We ran r2SCAN+rVV10 on a slab model of the orthorhombic Pca21 HfO2 (111) surface (free-standing, 5 cation layers) (polar axis c, with 3 H2O taken up on each face and 1 × (H⁺ taken off on the positive face and H⁺ added on the negative face) per 45 Å² cell) (remark: not checked against measurements) and found that its surface stress along the cell's 7.11 Å edge (positive if tensile) is 0.82 N/m, its surface stress perpendicular to the cell's 7.11 Å edge (positive if tensile) is 1.02 N/m and its magnitude of the shear surface stress along the cell's 7.11 Å edge is 0.12 N/m.